Compound, Symmetry, Case, Method, Remark, Result
Ag2O3, "Fdd2, No. 43", "Pd_Ag, 1 in 12", r2SCAN+rVV10, -, net spin magnetization integrated over the cell 1 μ_B; largest single-site spin moment (m_max) 0.554 μ_B
AgCuNiSn, R-3m, "(10-10) surface, 6.3 Å film", HISS, -, E_vac − EF 4.62 eV
Ca4GeSe5, "I4, No. 79", -, hybrid DFT (HSE06), -, calculated band gap Eg 2.90 eV
Hf4C2AsSe, P-6m2, -, rev-vdW-DF2, doubtful: it includes the strain energy of another functional's geometry, formation energy -1.20 eV atom⁻¹
antiperovskite Fe3PtN, -, -, TM, -, calculated band gap Eg 0.00 eV
CaAlSi, "I41md, No. 109", -, DFT (r2SCAN), -, bulk modulus B 65 GPa
SrRuIrGa2, "I-4m2, No. 119", "(100) surface plane, 6.4 Å film", HSE03, -, electronic DOS in a window of about ±0.2 eV centered on the Fermi energy 0.539 states/eV per atom
TiGe3O8, "P2/m, No. 10", "neutral V_Ge (site 2 of 2), 48-atom cell", AM05, -, net spin magnetization integrated over the cell 3.926 μ_B; largest single-site spin moment (m_max) 0.541 μ_B
VMnRuCo, "F-43m, No. 216", -, PBEsol+SOC, -, magnetic moment per atom 1.19 μ_B/atom
ZrMoSi4C6, "Pmm2, No. 25", "neutral V_Si (site 2 of 4), 48-atom cell, from the pure elements", r2SCAN+SOC, doubtful: it includes the strain energy of another functional's geometry, ΔEf 5.49 eV
Nb2MoGe6, "C222, No. 21", "(001) surface plane, 6.7 Å film", PBEsol+DMFT, -, highest long-lived on-site d-electron moment in the paramagnetic (PM) phase 0.218 μ_B; maximum instantaneous local moment of a d shell 1.780 μ_B; effective mass enhancement 1.121
ordered Mg2TiSi0.5Ge0.5N4, "Pm, No. 6", -, revTPSS, -, formation energy -1.06 eV atom⁻¹